Q: What does r2SCAN molecular dynamics give for the recoil ejection of Cu from the surface of initially bare Cu(111), then modified (added H: 6.1 per nm²) (kick along the outward normal to the Cu atom, which has 9 Cu-Cu and 2 Cu-H bonds to the surface and lies 0.94 Å below the highest atom, 0.66 nm² cell at 0 K, one trajectory after a recoil of 5.279 eV, the departing fragment being the kicked atoms with any ligands that hung on them, less any that have broken away)?
A: The spin moment integrated in the departing fragment's atomic spheres at 134.28 fs is 0.00 μB and the spin moment integrated in the departing fragment's atomic spheres at 181.59 fs is 0.00 μB.

Task: estimate the r2SCAN molecular dynamics result for the recoil ejection of Hf from the surface of hydroxylated monoclinic HfO₂(1̄11) surface (terminal OH 2.3 nm⁻², bridging OH 2.3 nm⁻²) after OH-to-Br substitution of 0.8 nm⁻² (kick along the outward normal to the Hf atom, which has 6 Hf-O and 1 Hf-Br bonds to the surface and lies 2.12 Å below the highest atom, 1.31 nm² cell at 0 K, one trajectory after a recoil of 22.12 eV, the departing fragment being the kicked atoms with any ligands that hung on them, less any that have broken away).
Answer: spin moment integrated in the departing fragment's atomic spheres at 11.8 fs 0.00 μB, spin moment integrated in the departing fragment's atomic spheres at 22.3 fs 0.00 μB, spin moment integrated in the departing fragment's atomic spheres at 34.3 fs 0.00 μB, spin moment integrated in the departing fragment's atomic spheres at 49.3 fs 0.00 μB, spin moment integrated in the departing fragment's atomic spheres at 67.3 fs 0.00 μB and spin moment integrated in the departing fragment's atomic spheres at 94.3 fs 0.00 μB